Simulation summary

Task: estimate the DFT-PBEsol result for TaW7 (Immm).
Answer: wavenumber of the lowest-lying optical phonon at the Brillouin zone centre (negative if imaginary) 98.33 cm⁻¹

Q: What does SCAN give for KSrHgSb (P-43m)?
A: The volume is 33.6 A^3/atom.

Task: estimate the DFT-r2SCAN result for Pb2CPNIBr (Pm).
Answer: direction-averaged hole mass mh (harmonic mean) 0.781 m0

Task: estimate the PET-MAD-S 1.6 (machine-learned potential) result for Fr2Pt2Br3Cl3 (R-3m).
Answer: wavenumber of the lowest-lying optical phonon at the Brillouin zone centre (negative if imaginary) 42.12 cm⁻¹

Task: estimate the HISS result for C14H18Ag2Cl4N2 (C2/m) (-1.5% biaxial strain in the (001) plane) (remark: doubtful).
Answer: direction-averaged hole mass mh (harmonic mean) 2.555 m0

Task: estimate the DFT-PBEsol result for FeNi5 (P-62m).
Answer: mass density 9.202 g/cm3, nearest-neighbor distance averaged over all atoms 2.452 Å, cell parameter a 4.265 Å, unit cell dimension c 4.001 Å and average of the 12 shortest interatomic distances from the Fe site 2.463 Å

Q: What does DFT-HSE06 give for BaZnPbGa2 (Imm2)?
A: The E_form is -0.38 eV atom⁻¹.

Task: estimate the DFT-PBEsol result for NaIn3As2S2 (P-4m2).
Answer: wavenumber of the lowest-lying optical phonon at the Brillouin zone centre (negative if imaginary) 39.24 cm⁻¹

Q: What does DFT-r2SCAN give for cubic antiperovskite Ba3SnO (+3% uniaxial deformation along [001])?
A: The strain energy is 4.883 meV per atom and the uniaxial stress (tension positive) is 1.712 GPa.

Q: What does MACE-MPA-0 (machine-learned potential) give for TaInF3 (Pm-3m)?
A: The volume is 14.4 A^3/atom.

Q: What does SCAN+rVV10 give for MgTiAg4 (Cmmm) (-0.75% uniaxial deformation along [100])?
A: The theoretical energy gap is 0.00 eV.

Task: estimate the DFT-r2SCAN result for Hf3PO (Cmcm).
Answer: Debye temperature from elastic constants 357.4 K